DFT results

At the r2SCAN+rVV10 level, the band of the wag of SiH2 bonded to C and Si (mixed with the rock of CH3 bonded to Si; one mode per cell) at the reacting site after the step SiH3CH3(g) → SiH2CH3* + H* (at the two atoms of one dimer (bare Si and bare Si)) on adsorbate-free Si(001)-(2x1) (computational cell 2.4 nm² in area) (remark: the product may have lower forms) shows a wave number (harmonic) of 668 cm⁻¹ and a harmonic frequency ω of the deuterated analog (D for H) of 496 cm⁻¹.
According to r2SCAN+rVV10, the band of the Si-O stretch of O bonded to Mo and Si (mixed with the Mo-O stretch of O bonded to Mo and Si; motion of the slab's own bonds; one mode per cell) at the reacting site after the step O-H* + MoOCl4 → O-MoOCl3* + HCl on SiO₂(101) (α-cristobalite, 4.9 single silanols/nm²) (computational cell 1.6 nm² in area) (remark: such values missed their lab check in r2SCAN+rVV10; the product may have lower forms) has a wave number (harmonic) of 965 cm⁻¹.
According to rev-vdW-DF2, the band of the Si-N stretch of NH bonded to Hf and Si (2 modes per cell) at the reacting site after the step N-H* + Hf(NEtMe)4 → N-Hf(NEtMe)3* + HNEtMe on β-phase Si₃N₄ (0001) surface with areal densities of 6.0 NH₂/nm² and 6.0 NH/nm² (computational cell 1.5 nm² in area) (remark: such values missed their lab check in r2SCAN+rVV10; the product may have lower forms) has a mean harmonic wavenumber weighted by IR intensity of 859 cm⁻¹.
At the PBEsol level, the band of the O-H stretch of hydrogen-bonded OH bonded to two Hf (the 3rd highest in wavenumber of 3 such; one mode per cell) at the reacting site after the step (O)2HfCl2* + H2O → (O)2HfCl(OH)* + HCl (earlier: HfCl4 binds at O-H and loses Cl as HCl, then the grafted group loses Cl as HCl to another O-H) on hydroxylated m-HfO₂(-111) surface (OH coverage: 2.3 nm⁻² terminal, 2.3 nm⁻² bridging) (computational cell 1.3 nm² in area) (remark: such values missed their lab check in r2SCAN+rVV10; the product may have lower forms) shows a wave number (harmonic) of 2645 cm⁻¹.
At the PBEsol at r2SCAN's lattice level, the Oᵢ defect in alpha-alumina (charge 0, C2 symmetry, local vibrational mode: the only one, mainly a stretch of O-O) (remark: its lab check passed, but had no case like this) shows a wave number within the harmonic approximation of 972 cm⁻¹.